DFT-HSE06 gives BiInO4 (space group Cmmm) (remark: with spin-orbit coupling) an energy relative to the most stable decomposition products of 66 meV per atom.
DFT-r2SCAN gives YW15Ru48 (space group Fmm2, orthorhombic) (remark: with spin-orbit coupling) an energy relative to the most stable decomposition products of 36 meV per atom.
DFT-r2SCAN gives YCuTe2 (space group P3m1, trigonal) an energy relative to the most stable decomposition products of 30 meV per atom.
DFT-r2SCAN predicts that NiSbTe (space group P213, cubic) (remark: with spin-orbit coupling) has an energy relative to the most stable decomposition products of 41 meV per atom.